First-principles data

Formula; Case; Theory; Remark; out-of-plane electric field in the film (negative when opposite to the polarization) [MV/cm]
wurtzite-phase Al₀.₈₆B₀.₁₄N(0001) layer between two iridium (111) contacts held at the same potential; thickness 8 cation planes, cation-ordered alloy (zigzag chains of the less abundant cation), fcc-Ir strained in plane to the ferroelectric, atomically sharp interfaces, monodomain; LDA on r²SCAN+rVV10 geometries; not checked against measurements; -3.7
a shorted capacitor of polar (Pca21) Hf0.5Zr0.5O2 (111) between Pt(111) electrodes; 6 cation planes thick, ordered alloy, fcc Pt strained to fit the film, abrupt single-domain model, polarization counted from cubic fluorite, with Si in place of all the outermost cations at its top interface, polarized toward the top interface; RPBE on r²SCAN+rVV10 geometries; "not checked against measurements; an electrode reconstructed; rough, as the potential in the film isn't linear"; -2.5
a shorted capacitor of polar (Pca21) Hf0.5Zr0.5O2 (001) between Ta-ended TaN(111) electrodes; 10 cation planes thick, ordered alloy, rock-salt TaN strained to fit the film, abrupt single-domain model, polarization counted from cubic fluorite; RPBE on r²SCAN+rVV10 geometries; "not checked against measurements; an electrode reconstructed"; 3.3
a shorted capacitor of polar (Pca21) ZrO2 (111) between Ru(0001) electrodes; 6 cation planes thick, hcp Ru strained to fit the film, abrupt single-domain model, polarization counted from cubic fluorite, with 1/2 O removed for each outermost cation at its top interface, polarized away from the top interface; RPBE on r²SCAN+rVV10 geometries; not checked against measurements; 2.5
zero-bias MIM junction of FE Hf₀.₅Zr₀.₅O₂(001) (Pca2_1) with W(110) on both sides; single-domain cation-ordered film of 8 cation layers, sharp interfaces, bcc W electrodes strained to the film lattice, P relative to cubic fluorite; LDA on r²SCAN+rVV10 geometries; not checked against measurements; 2.5
a shorted capacitor of tetragonal (P4mm) PbZr0.5Ti0.5O3 (001) between Ir-ended IrAl(001) electrodes; 17 cation planes thick, ending in (Zr,Ti)O2, ordered alloy, CsCl-type IrAl strained to fit the film, abrupt single-domain model; TASK on r²SCAN+rVV10 geometries; "not checked against measurements; the electrode is strained by up to 5.7%; sensitive to the k-mesh; carriers spilled into the film in r2SCAN+rVV10, so barriers and fields reflect a pinned band edge, not the interface"; -4.7
a shorted capacitor of wurtzite Al0.86B0.14N (0001) between Si-ended CoSi2(111) electrodes; 8 cation planes thick, ordered alloy with zigzag chains of the rarer cation, fluorite-type CoSi2 strained to fit the film, abrupt single-domain model; LDA on r²SCAN+rVV10 geometries; "not checked against measurements; the electrode is strained by up to 7.1%; an electrode reconstructed"; 1.3
shorted Mo(110)/w-Al₀.₆₇Sc₀.₃₃N(0001)/Al(111) stack, listed bottom/film/top; 8 cation planes thick, ordered alloy with zigzag chains of the rarer cation, bcc Mo and fcc Al strained to fit the film, abrupt single-domain model, polarized toward the top interface; RPBE on r²SCAN+rVV10 geometries; not checked against measurements; 0.4
a shorted capacitor of polar (Pca21) Hf0.5Zr0.5O2 (001) on Ti-ended TiN(111) and under Mo(110); 8 cation planes thick, ordered alloy, rock-salt TiN and bcc Mo strained to fit the film, abrupt single-domain model, polarization counted from cubic fluorite, polarized toward the top interface; LDA on r²SCAN+rVV10 geometries; not checked against measurements; 3.1